First-principles data

interstitial H in amorphous In-Si oxide (In:Si = 14:1) (charge -1, as a hydroxyl whose O is bonded to In at 2.23 Å, In at 2.23 Å, In at 2.31 Å, with the next O 2.0 Å from H) was studied in r2SCAN (remark: a learned potential made the glass; this method's wavenumbers just missed their lab check), where its ω(O-H), harmonic stretch equals 3415 1/cm, its length of the O–H bond equals 0.982 Å and its Bader charge of the hydrogen atom equals 0.59 e.